Computed values

When the Σ27 (552)[1-10] symmetric tilt grain boundary in bcc Ta is calculated with r2SCAN (remark: not checked against measurements; may depend on the cell's size), the work of decohesion to relaxed, pristine free surfaces is 4.31 J/m2.
We ran r2SCAN on the (20-23) twin boundary in WC-type MoP (remark: not checked against measurements) and found that its work of decohesion to relaxed, pristine free surfaces is 3.52 J/m2 and its perfect-crystal cleavage energy for the planes of the boundary is 4.76 J/m2.
When the Σ59 (553)[1-10] symmetric tilt grain boundary in diamond-cubic Ge is calculated with r2SCAN (remark: not checked against measurements; may depend on the cell's size), the work of decohesion to relaxed, pristine free surfaces is 2.13 J/m2.
When the Σ11 (110) twist grain boundary in bcc W is calculated with r2SCAN (remark: not checked against measurements), the work of decohesion to relaxed, pristine free surfaces is 5.60 J/m2 and the perfect-crystal cleavage energy for the planes of the boundary is 7.05 J/m2.
We ran r2SCAN on the Σ5 (001) twist grain boundary in fcc Au (remark: not checked against measurements) and found that its work of decohesion to relaxed, pristine free surfaces is 1.79 J/m2 and its perfect-crystal cleavage energy for the planes of the boundary is 2.10 J/m2.
We ran r2SCAN on the Σ33(441)[1-10] symmetric tilt GB in fcc Ag (remark: not checked against measurements; a lower structure may exist; may depend on the cell's size) and found that its work of decohesion to relaxed, pristine free surfaces is 1.63 J/m2.
We ran r2SCAN on the (41-52) twin grain boundary in WC-structured WC (remark: not checked against measurements) and found that its work of decohesion to relaxed, pristine free surfaces is 4.55 J/m2 and its perfect-crystal cleavage energy for the planes of the boundary is 8.47 J/m2.
We ran r2SCAN on the Σ3 (110)//(114) asymmetric [1-10] tilt grain boundary in cubic diamond Si (remark: not checked against measurements; may depend on the cell's size) and found that its work of decohesion to relaxed, pristine free surfaces is 3.09 J/m2.
We ran r2SCAN on fcc Al Σ3 (11-1)/(-1-15) [1-10] asymmetric tilt grain boundary (remark: not checked against measurements) and found that its work of decohesion to relaxed, pristine free surfaces is 1.56 J/m2 and its perfect-crystal cleavage energy for the planes of the boundary is 2.08 J/m2.
When the Σ83 (735)[11-2] symmetric tilt grain boundary in rock-salt MgO is calculated with r2SCAN (remark: not checked against measurements), the work of decohesion to relaxed, pristine free surfaces is 3.96 J/m2 and the perfect-crystal cleavage energy for the planes of the boundary is 6.56 J/m2.
We ran r2SCAN on the Σ3(110)/(114)[1-10] asymmetric tilt boundary of body-centered cubic niobium (remark: not checked against measurements) and found that its work of decohesion to relaxed, pristine free surfaces is 3.71 J/m2 and its perfect-crystal cleavage energy for the planes of the boundary is 4.76 J/m2.
We ran r2SCAN on the Σ41 (540)[001] symmetric tilt grain boundary in rock-salt TiN (remark: not checked against measurements; a lower structure may exist) and found that its work of decohesion to relaxed, pristine free surfaces is 3.66 J/m2.
We ran r2SCAN on the Σ83 (119)[1-10] symmetric tilt grain boundary in diamond-cubic C (remark: not checked against measurements; a lower structure may exist) and found that its work of decohesion to relaxed, pristine free surfaces is 9.56 J/m2.